the gas-phase dissociative ionization e⁻ + GaCl(OMe) → GaCl⁺ + OCH3 + 2 e⁻ by ωB97M-V//ωB97X-D3(BJ) (remark: not checked against measurements) => thermodynamic threshold (T = 0 K) 11.26 eV
the aqueous cleavage of the Ga-N bond of Ga(OH)2(H2O)-NHGa(OH)2(H2O) (a cluster model of GaN) by oxalic acid, 3 further explicit waters, etchant at 1 mol/L, a path on which the metal first binds the new group by PBE0-D3(BJ)/SMD//B3LYP-D4 (remark: this method missed its lab check; no saddle was found, so a constrained structure stands in for it; includes the metal's uptake of water; the metal may hold too few waters; forms with a further bridge, which can be much lower, were left out) => TS3 free energy vs. free reactants (Ga-N bond rupture, 25 °C) 1.4 kJ mol⁻¹
CH4 adsorbed on bare θ-TaN(0001), ending in Ta, coverage 1.12 per nm², intact by r2SCAN+rVV10 (remark: the surface is metastable, as it has a lower form) => sum of the net atomic Bader charges over the adsorbate -0.03 e, ΔWF on adsorption -0.15 eV
α-cristobalite SiO2(101) with 4.9 single silanols per nm², O atom (in Cl2HOSi; bonded to H and Si; accepting an H bond from O, donating an H bond to O) of the adsorbed product of the step O-SiCl3* + H2O → O-SiCl2(OH)* + HCl (earlier: SiCl4 binds at O-H and loses Cl as HCl), coverage 0.61 per nm² by PBEsol ΔSCF on r2SCAN+rVV10 geometries (remark: not checked against measurements; the product may have lower forms) => O 1s chemical shift referenced to the oxygen atom bonded to 2 H in the free H2O molecule -1.40 eV
cubic Sc2O3 [Ia-3], C migration by the vacancy mechanism, path: the lowest for long-range travel, on O's site, paired with a vacancy of O, charge 0 by DFT (PBEsol) (remark: not checked against measurements) => diffusion energy barrier 2.30 eV
the aqueous cleavage of the Si-N bond of Si(NHSiH3)2(OH)-NHSiH3 (a cluster model of silicon nitride) by water (helped by H2PO4⁻), 3 further explicit waters, etchant at 1 mol/L, associative path by r2SCAN-D4/SMD//B3LYP-D4 (remark: this method missed its lab check; the change with temperature is unreliable; ωB97M-V's Si-N barriers are far below those from measured etch rates) => log10 k (Eyring, per bond, k in s⁻¹, 80 °C, 1 M etchant) 0.6, log10 k (Eyring, per bond, k in s⁻¹, 160 °C, 1 M etchant) 1.0
fluorinated rutile GeO2(110), with 5.6 terminal F and 5.6 bridging F per nm², band of the skeletal bend at Ge bonded to two F and four O (mixed with the symmetric Ge-F stretch of F bonded to two Ge; 3 modes per cell), 1.1 nm² cell by DFT (PBEsol) (remark: not checked against measurements) => IIR per cell (E ⊥ surface) 61 km/mol
clean ruthenium (0001) surface, reaction Ru(EtCp)(NC4H4) → Ru(EtCp)* + NC4H4* (Ru(EtCp)(NC4H4) = (ethylcyclopentadienyl)(pyrrolyl)ruthenium) at a full inhibitor layer of acetylacetone (enol) (bound by Hacac → C5H7O2* + ½ H2; 2.5 per nm²), 1.57 nm² cell, gas at 10 Pa by transition-state theory on optB88-vdW//r2SCAN+rVV10 (remark: not checked against measurements; an unconfirmed saddle; the inhibitors move aside, over an unknown barrier; the top may be a constrained point on the way into the layer; with estimated vibrations) => decadic logarithm of the rate coefficient in s⁻¹ for reaction out of the adsorbed state at 250 °C -5.7
copper [Fm-3m], in uniaxial strain normal to (111), lateral lattice held by DFT (r2SCAN) (remark: past the first instability in r2SCAN) => bond length d of the most stretched Cu–Cu pair at a tensile strain of 15.8% 2.798 angstrom, bond length d of the most stretched Cu–Cu pair at a tensile strain of 16.5% 2.812 angstrom, bond length d of the most stretched Cu–Cu pair at a tensile strain of 18% 2.838 angstrom, bond length d of the most stretched Cu–Cu pair at a tensile strain of 21% 2.891 angstrom, bond length d of the most stretched Cu–Cu pair at a tensile strain of 24% 2.945 angstrom, bond length d of the most stretched Cu–Cu pair at a tensile strain of 27% 2.999 angstrom
8-formula-unit anatase TiO2 cell containing 2 Bi_Ti and 1 oxygen vacancy (V_O), lowest arrangement found, stress-free, space group P-1, the ideal anatase cell's axes a ≤ b by PBEsol on r2SCAN+rVV10 geometries (remark: not checked against measurements; the anatase cell is probably only metastable) => mean Born effective charge Z*aa of O -2.75 e, mean O BEC along b -3.02 e, mean cc component of the Born effective charge tensor of O -2.81 e
Al(N(CH3)2)3* + CuCl* → Al(N(CH3)2)3Cl* + Cu* on the Al-terminated θ-CuAl2(001) surface by r2SCAN+rVV10//rev-vdW-DF2 (remark: the same calculation in rev-vdW-DF2 missed its lab check; the surface itself rearranges) => barrier height from the separately adsorbed reactants 0.77 eV
pristine (001) facet of C54-type TiSi2, surface Si atom (bonded to Si and 4 Ti, and to Hf of the adsorbate; 0.2 Å below the adsorbate-free surface's top heavy atom; one of 2 alike) beside intact adsorbed HfCl4, coverage 0.64 per nm² by RPBE ΔSCF on r2SCAN+rVV10 geometries (remark: its lab check passed, but had no case like this; the thin slab distorts; the surface is metastable, as it has a lower form; partly dissociated, with a bond stretched by over 18%) => Fermi-referenced Si 2p3/2 XPS binding energy calibrated to a single measured peak 98.92 eV, Si 2p3/2 chemical shift referenced to the substrate's own Si 2p3/2 line -0.16 eV